DFT results

Yb3InN2 (P63/mmc) | PET-OMat-S (machine-learned potential) (remark: doubtful: it relaxed to a cell whose proportions differ from the given one's by over 8%; without LO-TO splitting) | top zone-centre optical mode: 480 cm-1
alpha-ThSi2-type LaSi2 | PET-OMat-S (machine-learned potential) (remark: without LO-TO splitting) | top zone-centre optical mode: 394 cm-1
SrMg6Zn4 (P-6m2) | MACE-MPA-0 (machine-learned potential) (remark: without LO-TO splitting) | top zone-centre optical mode: 240 cm-1
Pb2FeMoO6 (I4/m) | MACE-MPA-0 (machine-learned potential) (remark: without LO-TO splitting) | top zone-centre optical mode: 639 cm-1
Mo8Sn (I4/mmm) | PET-OMat-S (machine-learned potential) (remark: without LO-TO splitting) | top zone-centre optical mode: 218 cm-1
UHg2 (P6/mmm), +3.6% (0001) biaxial strain | HSE (remark: without LO-TO splitting) | top zone-centre optical mode: 94 cm-1
Hf4RuAg3 (P4/mmm) | PET-OMat-S (machine-learned potential) (remark: without LO-TO splitting) | top zone-centre optical mode: 162 cm-1
RbLiHgSe2 (I-4m2) | r²SCAN (remark: without LO-TO splitting) | top zone-centre optical mode: 284 cm-1
C6H6In2F2O4 (P-1) | r2SCAN+D4 (remark: without LO-TO splitting) | top zone-centre optical mode: 3525 cm-1
Mg2Cu (Fm-3m), lattice fixed to that of Mg2Ni | GGA-PBEsol (remark: without LO-TO splitting) | top zone-centre optical mode: 273 cm-1
La2CoAg (P2/m) | PET-OMat-S (machine-learned potential) (remark: without LO-TO splitting) | top zone-centre optical mode: 133 cm-1
LiNbRhTl (F-43m) | GGA-PBEsol (remark: without LO-TO splitting) | top zone-centre optical mode: 402 cm-1